Crystal  Space group  Theory  Remark  Energy relative to the composition-weighted average of Fe5Pt4Ni and Fe5Ag4Ni in their Pmmm forms [meV per atom]
NiPt2Ag2Fe5  Pmm2  GAM  doubtful: it includes the strain energy of another functional's geometry  -9.953